Within HSE06 with spin-orbit coupling, NaCl-type SnTe is found to have an Eg (HSE06+SOC) of 0.10 eV, a signed inversion gap at the HSE06 level (positive if normal, negative if inverted) of -0.10 eV and a HSE06 topological band gap of 0.00 eV.
orthorhombic SrMg4Ga (Cmcm) was studied in r²SCAN, where its average volume per atom equals 25.1 Å3/atom.
tetragonal SrPo6Te2 (P4/nmm) was studied in r²SCAN, where its ωp,mid/ωp,max (principal values) equals 1.
tetragonal KCdAs (P4/nmm) was studied in r²SCAN+rVV10, where its largest principal effective mass of holes equals 43.41 m_e, its vertical energy spacing from the valence band edge to the next band below equals 0.00 eV, its smallest vertical gap to the next band up among states near the conduction band edge equals 0.26 eV, its smallest energy separation to the next band among states near the valence band maximum equals 0.00 eV, its max(⟨me*⟩, ⟨mh*⟩) equals 0.50 m_e and its electron–hole directional contrast equals 6.6.
Within r²SCAN, orthorhombic TiO(SO4) (Cmcm) (element: O) is found to have a mean O 1s core-level shift due to screening of 2.30 eV.
Within a switching path (energies and Berry phases in r²SCAN+rVV10), Nb4O9I2 (Imm2) is found to have an ideal switching field of 3.5 MV/cm.
Within r²SCAN, tetragonal BaThIr2N2 (P-4m2) is found to have a heat of formation of -0.90 eV atom⁻¹.
Within r²SCAN, tetragonal Lu2Pd2In (P4/mbm) is found to have a solar absorption efficiency of a flat surface of 37 %, a localized surface plasmon resonance quality factor −ε1/ε2 at 633 nm of 0.44, a reflectance (633 nm) of 57 %, a light transmittance τv of a layer of thickness 10 nm under daylight illumination of 32 %, a ΔR between polarizations at 633 nm of 12 points and a ⟨ε2^inter⟩ (λ = 800–2500 nm) of 44.1.
Within GGA-PBEsol, BaPd3Pt2 (P6/mmm) is found to have a heat of formation of -0.34 eV atom⁻¹.
Within r²SCAN+rVV10, orthorhombic NaBeF3 (P212121) is found to have a heat of formation of -3.33 eV atom⁻¹.
Within r²SCAN+rVV10, BiOI (I4/mmm) is found to have a static relative permittivity of 46.5.
Within r²SCAN with independent particles and r²SCAN's gap, at long wavelengths, trigonal BaMgBiH (P3m1) is found to have a Δn(ω→0) in the IPA of 0.233 and a long-wavelength refractive index (IPA) of 2.99.